Computed values

Crystal & Space group & Case & Functional & Remark & Result \\
\hline
regular Zr-O bond near the interface of orthorhombic Hf$_{0.5}$Zr$_{0.5}$O$_2$(100) on amorphous SiO$_2$ & - & 0.6 Å into the orthorhombic Hf0.5Zr0.5O2 from interface 1, total charge 0, reaction: Zr-O + H2O → Zr-OH + H-O & HSE06 + transition-state theory with a kT/h prefactor & one path at one site in one model; a route with other bond changes is lower; not checked against measurements & log10 k$_r$ (s⁻¹, ZPE-corrected, T = 125 °C) 5.5; log10 k$_r$ (s⁻¹, ZPE-corrected, T = 400 °C) 8.8 \\
the third transition state in the aqueous cleavage of the Si-O bond of Si(OH)F2-OSiH3 (a cluster model of SiO2) by acid hydrolysis with H3O⁺ & - & 1 further explicit water, etchant at 1 mol/L, associative path; at this point: Si-O breaks and H transfer & B3LYP-D4/C-PCM & - & distance between the central Si and the leaving O 2.023 angstrom; magnitude of the imaginary frequency ν‡ 125 cm^-1 \\
fluorinated rutile SnO2(110), with 9.3 F per nm² & - & reaction Sn(Me2amd)2* + 2 F* → Sn vacancy + SnF2(Me2amd)2(g) (Me2amd = N,N'-dimethylacetamidinate) at a top Sn atom (originally bonded to 5 O and 1 F), 1.29 nm² cell & HSE06-D3(BJ)//r2SCAN+rVV10 & not checked against measurements; a state may be metastable; sensitive to the slab's thickness & E$_{des}$(etch product) 4.53 eV \\
HCOOH* dissociation to HCOO* + H* on PF$_3$/Ir(111) with 2.9 PF$_3$ species/nm² & - & 1.03 nm² cell & harmonic transition-state theory on optB88-vdW//rev-vdW-DF2 & the same calculation in rev-vdW-DF2 missed its lab check on clean surfaces' barriers; any barrier to entering the layer is left out & log10 of the reactive sticking probability at 300 °C, assuming no blocking by the layer -0.1 \\
wurtzite aluminium nitride & P6$_3$mc, no. 186 & $\mathrm{Zr_{Al}}$–$\mathrm{Y_{Al}}$ complex, charge -1, spin 1, about Cs symmetry, nucleus: Al with 4 N at 1.83 to 1.90 Å, 3.2 Å from the atom with the most spin, mean of 2 alike & r2SCAN on HSE06 geometries & sensitive to the k-mesh & Voronoi atomic spin population ρ 0.013 electrons \\
aqueous H$_2$O$_2$ oxidation, with HF participating, of the Ge–Si bond in a cluster mimicking SiGe (GeH(OH)$_2$-SiH$_3$) & - & 3 further explicit waters, etchant at 1 mol/L, its parts already together, multistep oxidation & ωB97M-V/SMD//B3LYP-D4 & this method missed its lab check & Gibbs energy of the fourth intermediate relative to the separated reactants (with the bond broken and nothing in its place, 25 °C) 5.5 kJ/mol; Gibbs energy of the fifth transition state relative to the separated reactants (Ge-O forms, O-O breaks and 3 H transfers, 25 °C) 73.3 kJ/mol; ΔG(separated reactants → product complex) at 25 °C -443.3 kJ mol⁻¹ \\
a-HfO$_2$ (6.7 F/nm²) & - & O atom (bonded to H and C; donating an H bond to F) of intact adsorbed acetic acid, coverage 0.84 per nm² & r2SCAN+rVV10 & one small patch, and a learned potential made the glass; the surface is metastable, as it has a lower form; at best metastable, as a reacted form is lower; a bond of the surface opens & oxygen–hydrogen bond length 1.00 angstrom; oxygen–carbon bond length 1.30 angstrom; H···acceptor distance of the hydrogen bond donated to F 1.56 angstrom; vertical offset Δz from the highest non-H atom of the pre-adsorption surface 0.6 angstrom \\
RuOF$_4$* dissociation to RuOF$_3$* + F* on CO/Ru(0001) with 7.9 CO species/nm² & - & 1.02 nm² cell & harmonic transition-state theory on optB88-vdW//rev-vdW-DF2 & the same calculation in rev-vdW-DF2 missed its lab check on clean surfaces' barriers; may be too fast, as any rise to the separated fragments isn't counted & log10 k$_f$(200 °C) in s⁻¹ 9.7; log10 k$_f$(300 °C) in s⁻¹ 10.4; log10 k$_f$(400 °C) in s⁻¹ 10.8; log10 of the reactive sticking probability at 300 °C, assuming no blocking by the layer 0.0 \\